Simulation summary

r2SCAN+rVV10 run on Ba₃AsN (No. 62) finished: bulk modulus = 42 GPa
r2SCAN run on NaYMg2Cd4Te8 (P-3m1) finished: bulk modulus = 36 GPa
r2SCAN+rVV10 run on Mg(OH)Br (P63mc) finished: bulk modulus = 50 GPa
r2SCAN run on Ag₂HgAsP (No. 36) finished: bulk modulus = 53 GPa
r2SCAN run on AgSi4As3 (P-43m) finished: bulk modulus = 65 GPa
r2SCAN+rVV10 run on K₂HfTe₂Cl (No. 164) finished: bulk modulus = 34 GPa
r2SCAN run on GaO (No. 41) finished: bulk modulus = 101 GPa
PBEsol run on ThPt₃Be (No. 99) finished: bulk modulus = 187 GPa
r2SCAN+rVV10 run on Sn₃AsTe₂ (No. 164) finished: bulk modulus = 55 GPa
r2SCAN run on GeRe2O6 (Pbcn) finished: bulk modulus = 263 GPa
r2SCAN run on Ga₄SnSb₃ (No. 121) finished: bulk modulus = 50 GPa
r2SCAN run on Sc₉W₁₁Ge₄Si₁₂ (No. 6) finished: bulk modulus = 177 GPa